[HSE06 ΔSCF on r²SCAN+rVV10 geometries] OH-terminated m-HfO2(-111) (terminal OH: 2.3 nm⁻², bridging OH: 2.3 nm⁻²), Hf atom (in C8H20HfN2; bonded to 2 N, and to 4 O of the surface) of the adsorbed product of the step O-H* + O-Hf(NEt2)3* → (O)2Hf(NEt2)2* + HNEt2 (earlier: Hf(NEt2)4 binds at O-H and loses NEt2 as HNEt2), adsorbate coverage of 0.76 per nm² (remark: not checked against measurements; the product may have lower forms; less sure for a transition metal in a compound): core-level Hf 4f7/2 binding-energy shift (relative to Hf bonded to 4 N in gaseous Hf(NEt2)4) = 0.26 eV